MgLa₂Sb₄ (space group P4/nmm)
functional: r²SCAN
density: 6.32 g/cm³
energy above competing phases: 102 meV/atom
cohesive energy: 3.74 eV/atom
states at Fermi level: 0.41 per eV per atom

Ni₉H (space group P3̄m1), u: 3.0, double counting: fixed, kelvin: 600
functional: PBEsol+DMFT at 600 K with U = 3 eV and a fixed double counting, paramagnetic
paramagnet's gap by DMFT: 0.0 eV
mass enhancement by DMFT: 1.3
electronic heat capacity coefficient γ by DMFT, per formula unit: 97.1 mJ/(mol K²)
paramagnet's largest lasting local moment along one axis by DMFT: 0.3 μB
largest instantaneous local moment along one axis by DMFT: 1.07 μB